First-principles data

1. CFCOH adsorbate on Rh(211): detailed balance with unit sticking on RPBE//rev-vdW-DF2 (remark: the same calculation in rev-vdW-DF2 missed its lab check on binding energies) common logarithm of the desorption rate coefficient k_des in s⁻¹ at 200 °C -18.9, common logarithm of the desorption rate coefficient k_des in s⁻¹ at 300 °C -12.3, common logarithm of the desorption rate coefficient k_des in s⁻¹ at 400 °C -7.7
2. CpH adsorbed on N-terminated ε-TaN(10-11): detailed balance with unit sticking on r2SCAN+rVV10//rev-vdW-DF2 (remark: the same calculation in rev-vdW-DF2 missed its lab check on binding energies) common logarithm of the desorption rate coefficient k_des in s⁻¹ at 200 °C -13.9, common logarithm of the desorption rate coefficient k_des in s⁻¹ at 300 °C -8.2, common logarithm of the desorption rate coefficient k_des in s⁻¹ at 400 °C -4.3
3. AlBr on the Al/Sc-terminated (111) surface of Al₃Sc: detailed balance with unit sticking on optB88-vdW//rev-vdW-DF2 (remark: the same calculation in rev-vdW-DF2 missed its lab check on binding energies) common logarithm of the desorption rate coefficient k_des in s⁻¹ at 200 °C -4.4, common logarithm of the desorption rate coefficient k_des in s⁻¹ at 300 °C -0.9, common logarithm of the desorption rate coefficient k_des in s⁻¹ at 400 °C 1.6
4. Cu(hfac)(cod) adsorbed on Al-terminated θ-CuAl2(001), cod: 1,5-cyclooctadiene, hfac: hexafluoroacetylacetonate: detailed balance with unit sticking on optB88-vdW//rev-vdW-DF2 (remark: the same calculation in rev-vdW-DF2 missed its lab check on binding energies; a bond is so stretched that an adsorbate may be little more than its pieces; some starts fell apart, so it may be short-lived) common logarithm of the desorption rate coefficient k_des in s⁻¹ at 200 °C -17.0, common logarithm of the desorption rate coefficient k_des in s⁻¹ at 300 °C -10.7, common logarithm of the desorption rate coefficient k_des in s⁻¹ at 400 °C -6.3
5. adsorbed SiH₂F₂ on Si-terminated C54-TiSi₂(111): detailed balance with unit sticking on r2SCAN+rVV10//rev-vdW-DF2 (remark: the same calculation in rev-vdW-DF2 missed its lab check on binding energies; some starts fell apart, so it may be short-lived) common logarithm of the desorption rate coefficient k_des in s⁻¹ at 200 °C 11.3, common logarithm of the desorption rate coefficient k_des in s⁻¹ at 300 °C 12.1, common logarithm of the desorption rate coefficient k_des in s⁻¹ at 400 °C 12.6
6. CH₂NH adsorbate on Mo(110): detailed balance with unit sticking on optB88-vdW//rev-vdW-DF2 (remark: the same calculation in rev-vdW-DF2 missed its lab check on binding energies) common logarithm of the desorption rate coefficient k_des in s⁻¹ at 200 °C -9.4, common logarithm of the desorption rate coefficient k_des in s⁻¹ at 300 °C -4.7, common logarithm of the desorption rate coefficient k_des in s⁻¹ at 400 °C -1.4
7. MoO₂Cl adsorbate on the Si termination of hexagonal MoSi₂(10-11): detailed balance with unit sticking on optB88-vdW//rev-vdW-DF2 (remark: the same calculation in rev-vdW-DF2 missed its lab check on binding energies) common logarithm of the desorption rate coefficient k_des in s⁻¹ at 200 °C -31.0, common logarithm of the desorption rate coefficient k_des in s⁻¹ at 300 °C -22.3, common logarithm of the desorption rate coefficient k_des in s⁻¹ at 400 °C -16.2
8. AlCpI2 adsorbed on Al/Rh-terminated RhAl(110): detailed balance with unit sticking on RPBE//rev-vdW-DF2 (remark: the same calculation in rev-vdW-DF2 missed its lab check on binding energies; some starts fell apart, so it may be short-lived) common logarithm of the desorption rate coefficient k_des in s⁻¹ at 200 °C 9.2, common logarithm of the desorption rate coefficient k_des in s⁻¹ at 300 °C 10.9, common logarithm of the desorption rate coefficient k_des in s⁻¹ at 400 °C 12.1
9. cyclo[CH(CH2CH3)CH2CH2CH2CH2CH2] adsorbed on Ru(10-11): detailed balance with unit sticking on r2SCAN+rVV10//rev-vdW-DF2 (remark: the same calculation in rev-vdW-DF2 missed its lab check on binding energies) common logarithm of the desorption rate coefficient k_des in s⁻¹ at 200 °C 3.8, common logarithm of the desorption rate coefficient k_des in s⁻¹ at 300 °C 6.0, common logarithm of the desorption rate coefficient k_des in s⁻¹ at 400 °C 7.6
10. AlH2(iPr-amd) adsorbed on Al/Co-terminated CoAl(110), iPr-amd: N,N'-diisopropylacetamidinate: detailed balance with unit sticking on RPBE//rev-vdW-DF2 (remark: the same calculation in rev-vdW-DF2 missed its lab check on binding energies) common logarithm of the desorption rate coefficient k_des in s⁻¹ at 200 °C -8.0, common logarithm of the desorption rate coefficient k_des in s⁻¹ at 300 °C -3.4, common logarithm of the desorption rate coefficient k_des in s⁻¹ at 400 °C -0.2
11. Ni(CH2CHCH2)Cp adsorbed on Ni-terminated δ-Ni2Si(100) (axes b < a < c): detailed balance with unit sticking on optB88-vdW//rev-vdW-DF2 (remark: the same calculation in rev-vdW-DF2 missed its lab check on binding energies) common logarithm of the desorption rate coefficient k_des in s⁻¹ at 200 °C -14.1, common logarithm of the desorption rate coefficient k_des in s⁻¹ at 300 °C -8.4, common logarithm of the desorption rate coefficient k_des in s⁻¹ at 400 °C -4.4
12. SiF4 adsorbed on Si-terminated NbSi2(10-12): detailed balance with unit sticking on rev-vdW-DF2 (remark: this method missed its lab check on binding energies) common logarithm of the desorption rate coefficient k_des in s⁻¹ at 200 °C 12.9, common logarithm of the desorption rate coefficient k_des in s⁻¹ at 300 °C 13.2, common logarithm of the desorption rate coefficient k_des in s⁻¹ at 400 °C 13.3
13. adsorbed AlBrCl₂ on the Al-terminated γ-TiAl(110) surface: detailed balance with unit sticking on rev-vdW-DF2 (remark: this method missed its lab check on binding energies) common logarithm of the desorption rate coefficient k_des in s⁻¹ at 200 °C -3.9, common logarithm of the desorption rate coefficient k_des in s⁻¹ at 300 °C -0.3, common logarithm of the desorption rate coefficient k_des in s⁻¹ at 400 °C 2.2
14. surface-bound Al(C₂H₅)F₂ on aluminum-terminated Al₃Ti(110): detailed balance with unit sticking on rev-vdW-DF2 (remark: this method missed its lab check on binding energies) common logarithm of the desorption rate coefficient k_des in s⁻¹ at 200 °C -1.9, common logarithm of the desorption rate coefficient k_des in s⁻¹ at 300 °C 1.5, common logarithm of the desorption rate coefficient k_des in s⁻¹ at 400 °C 3.9
15. SiH3N(CH3)2 adsorbed on Si-terminated Mo5Si3(110): detailed balance with unit sticking on RPBE//rev-vdW-DF2 (remark: the same calculation in rev-vdW-DF2 missed its lab check on binding energies; some starts fell apart, so it may be short-lived) common logarithm of the desorption rate coefficient k_des in s⁻¹ at 200 °C 12.2, common logarithm of the desorption rate coefficient k_des in s⁻¹ at 300 °C 13.1, common logarithm of the desorption rate coefficient k_des in s⁻¹ at 400 °C 13.6
16. SiHCl3 adsorbed on Co(0001): detailed balance with unit sticking on r2SCAN+rVV10//rev-vdW-DF2 (remark: the same calculation in rev-vdW-DF2 missed its lab check on binding energies; some starts fell apart, so it may be short-lived) common logarithm of the desorption rate coefficient k_des in s⁻¹ at 200 °C 10.9, common logarithm of the desorption rate coefficient k_des in s⁻¹ at 300 °C 11.7, common logarithm of the desorption rate coefficient k_des in s⁻¹ at 400 °C 12.2
17. SiI3CH3 adsorbed on Si-terminated PtSi(011) (axes b < a < c): detailed balance with unit sticking on rev-vdW-DF2 (remark: this method missed its lab check on binding energies) common logarithm of the desorption rate coefficient k_des in s⁻¹ at 200 °C 10.7, common logarithm of the desorption rate coefficient k_des in s⁻¹ at 300 °C 11.8, common logarithm of the desorption rate coefficient k_des in s⁻¹ at 400 °C 12.5
18. SiH₃CH₃ adsorbate on Cu(111): detailed balance with unit sticking on optB88-vdW//rev-vdW-DF2 (remark: the same calculation in rev-vdW-DF2 missed its lab check on binding energies) common logarithm of the desorption rate coefficient k_des in s⁻¹ at 200 °C 12.7, common logarithm of the desorption rate coefficient k_des in s⁻¹ at 300 °C 13.2, common logarithm of the desorption rate coefficient k_des in s⁻¹ at 400 °C 13.5
19. Al(CH3CH(CH2)CH3)2Cl adsorbed on Al/Ni-terminated NiAl(110): detailed balance with unit sticking on optB88-vdW//rev-vdW-DF2 (remark: the same calculation in rev-vdW-DF2 missed its lab check on binding energies) common logarithm of the desorption rate coefficient k_des in s⁻¹ at 200 °C 1.1, common logarithm of the desorption rate coefficient k_des in s⁻¹ at 300 °C 4.1, common logarithm of the desorption rate coefficient k_des in s⁻¹ at 400 °C 6.2
20. Ir(MeCp)(cod) adsorbed on Ir(211), cod: 1,5-cyclooctadiene: detailed balance with unit sticking on rev-vdW-DF2 (remark: this method missed its lab check on binding energies) common logarithm of the desorption rate coefficient k_des in s⁻¹ at 200 °C -27.1, common logarithm of the desorption rate coefficient k_des in s⁻¹ at 300 °C -18.9, common logarithm of the desorption rate coefficient k_des in s⁻¹ at 400 °C -13.2
21. surface-bound C₂H₄ on aluminum-terminated RuAl(100): detailed balance with unit sticking on RPBE//rev-vdW-DF2 (remark: the same calculation in rev-vdW-DF2 missed its lab check on binding energies) common logarithm of the desorption rate coefficient k_des in s⁻¹ at 200 °C 11.5, common logarithm of the desorption rate coefficient k_des in s⁻¹ at 300 °C 12.4, common logarithm of the desorption rate coefficient k_des in s⁻¹ at 400 °C 12.9
22. HCHO on the Co/Si-terminated (110) surface of CoSi₂: detailed balance with unit sticking on RPBE//rev-vdW-DF2 (remark: the same calculation in rev-vdW-DF2 missed its lab check on binding energies) common logarithm of the desorption rate coefficient k_des in s⁻¹ at 200 °C 4.0, common logarithm of the desorption rate coefficient k_des in s⁻¹ at 300 °C 6.3, common logarithm of the desorption rate coefficient k_des in s⁻¹ at 400 °C 7.8
23. W(CO)₆ adsorbate on W(110): detailed balance with unit sticking on r2SCAN+rVV10//rev-vdW-DF2 (remark: the same calculation in rev-vdW-DF2 missed its lab check on binding energies) common logarithm of the desorption rate coefficient k_des in s⁻¹ at 200 °C 11.7, common logarithm of the desorption rate coefficient k_des in s⁻¹ at 300 °C 12.6, common logarithm of the desorption rate coefficient k_des in s⁻¹ at 400 °C 13.1
24. adsorbed CO₂ on the Si-terminated (011) surface of MnP-type RhSi (axis convention b < a < c): detailed balance with unit sticking on rev-vdW-DF2 (remark: this method missed its lab check on binding energies) common logarithm of the desorption rate coefficient k_des in s⁻¹ at 200 °C 8.4, common logarithm of the desorption rate coefficient k_des in s⁻¹ at 300 °C 9.7, common logarithm of the desorption rate coefficient k_des in s⁻¹ at 400 °C 10.6
25. surface-bound Al(C₂H₅)Br₂ on aluminum-terminated Al₃Ta(110): detailed balance with unit sticking on RPBE//rev-vdW-DF2 (remark: the same calculation in rev-vdW-DF2 missed its lab check on binding energies) common logarithm of the desorption rate coefficient k_des in s⁻¹ at 200 °C 6.0, common logarithm of the desorption rate coefficient k_des in s⁻¹ at 300 °C 8.0, common logarithm of the desorption rate coefficient k_des in s⁻¹ at 400 °C 9.4
26. SiBr3N(CH3)2 adsorbed on Si-terminated tetragonal WSi2(112): detailed balance with unit sticking on r2SCAN+rVV10//rev-vdW-DF2 (remark: the same calculation in rev-vdW-DF2 missed its lab check on binding energies) common logarithm of the desorption rate coefficient k_des in s⁻¹ at 200 °C 7.7, common logarithm of the desorption rate coefficient k_des in s⁻¹ at 300 °C 9.6, common logarithm of the desorption rate coefficient k_des in s⁻¹ at 400 °C 10.9
27. CH₃CCH on the Al/Ir-terminated (110) surface of IrAl: detailed balance with unit sticking on optB88-vdW//rev-vdW-DF2 (remark: the same calculation in rev-vdW-DF2 missed its lab check on binding energies) common logarithm of the desorption rate coefficient k_des in s⁻¹ at 200 °C -8.7, common logarithm of the desorption rate coefficient k_des in s⁻¹ at 300 °C -4.2, common logarithm of the desorption rate coefficient k_des in s⁻¹ at 400 °C -1.0
28. NH₃ adsorbate on Pt(111): detailed balance with unit sticking on rev-vdW-DF2 (remark: this method missed its lab check on binding energies) common logarithm of the desorption rate coefficient k_des in s⁻¹ at 200 °C 3.8, common logarithm of the desorption rate coefficient k_des in s⁻¹ at 300 °C 5.8, common logarithm of the desorption rate coefficient k_des in s⁻¹ at 400 °C 7.1
29. SiI₃CH₃ adsorbed on the Si-terminated TiSi(210) surface (b < c < a): detailed balance with unit sticking on rev-vdW-DF2 (remark: this method missed its lab check on binding energies; an adsorbate has partly split; some starts fell apart, so it may be short-lived) common logarithm of the desorption rate coefficient k_des in s⁻¹ at 200 °C -3.3, common logarithm of the desorption rate coefficient k_des in s⁻¹ at 300 °C 0.2, common logarithm of the desorption rate coefficient k_des in s⁻¹ at 400 °C 2.7
30. H2O adsorbed on Mo/N-terminated β-Mo2N(001): detailed balance with unit sticking on RPBE//rev-vdW-DF2 (remark: the same calculation in rev-vdW-DF2 missed its lab check on binding energies) common logarithm of the desorption rate coefficient k_des in s⁻¹ at 200 °C 12.3, common logarithm of the desorption rate coefficient k_des in s⁻¹ at 300 °C 12.7, common logarithm of the desorption rate coefficient k_des in s⁻¹ at 400 °C 13.0